Computed values

gaseous TiO, name: titanium monoxide; r2SCAN-D4//ωB97X-D3(BJ); adiabatic ionization energy 7.02 eV
gaseous W(NtBu)2(NMe2)2, name: bis(tert-butylimido)bis(dimethylamido)tungsten (BTBMW); B2GP-PLYP-D3(BJ)//ωB97X-D3(BJ) (remark: not checked against measurements); adiabatic ionization energy 7.11 eV; adiabatic electron affinity -0.22 eV; anion vertical detachment energy 0.79 eV
gaseous Al(tBu)3, name: tris(tert-butyl)aluminium; r2SCAN-D4//ωB97X-D3(BJ); adiabatic ionization energy 7.11 eV
gaseous GaMe2(CH2Ph), name: (benzyl)dimethylgallium; PBE0-D3(BJ)//ωB97X-D3(BJ) (remark: not checked against measurements); adiabatic ionization energy 7.28 eV; adiabatic electron affinity 0.24 eV; anion vertical detachment energy 0.96 eV
gaseous CHF2CFCHF2; ωB97M-V//ωB97X-D3(BJ) (remark: not checked against measurements); adiabatic ionization energy 9.30 eV
gaseous ZrFCl3, name: trichlorofluorozirconium; CCSD(T)//ωB97X-D3(BJ) (remark: not checked against measurements); adiabatic ionization energy 11.47 eV; vertical electron affinity 0.63 eV; adiabatic electron affinity 1.36 eV; anion vertical detachment energy 2.17 eV
gaseous ScH2, name: scandium dihydride; r2SCAN-D4//ωB97X-D3(BJ) (remark: not checked against measurements; a ground state's spin is unsure); adiabatic ionization energy 6.72 eV
gaseous GaHF2, name: difluorohydridogallium; PBE0-D3(BJ)//ωB97X-D3(BJ) (remark: not checked against measurements); adiabatic ionization energy (the cation is rearranged) 10.01 eV; adiabatic electron affinity 1.02 eV; anion vertical detachment energy 2.18 eV
gaseous SiMe2(Me-amd), name: (N,N'-dimethylacetamidinato)dimethylsilicon; ωB97M-V//ωB97X-D3(BJ) (remark: not checked against measurements); adiabatic ionization energy 3.98 eV
gaseous Nb(vinyl)F3, name: trifluoro(vinyl)niobium; ωB97M-V//ωB97X-D3(BJ) (remark: not checked against measurements); adiabatic ionization energy (the cation is rearranged) 7.45 eV
gaseous AlF2Br, name: bromodifluoroaluminium; r2SCAN-D4//ωB97X-D3(BJ); adiabatic ionization energy 11.27 eV
gaseous IrMeCl2, name: dichloro(methyl)iridium; r2SCAN-D4//ωB97X-D3(BJ) (remark: not checked against measurements; a ground state's spin is unsure); adiabatic ionization energy 9.06 eV
gaseous ZrClBr2, name: dibromochlorozirconium; ωB97M-V//ωB97X-D3(BJ) (remark: not checked against measurements); adiabatic ionization energy 7.79 eV; vertical electron affinity 1.37 eV
gaseous GeHI3, name: triiodogermane; CCSD(T)//ωB97X-D3(BJ) (remark: not checked against measurements); adiabatic ionization energy (the cation is rearranged) 9.19 eV; adiabatic electron affinity 2.06 eV
gaseous Ga(NMe2), name: (dimethylamido)gallium; PBE0-D3(BJ)//ωB97X-D3(BJ) (remark: not checked against measurements); adiabatic ionization energy 7.29 eV
gaseous Si(SiH3), name: (silyl)silicon; CCSD(T)//ωB97X-D3(BJ); adiabatic ionization energy 7.65 eV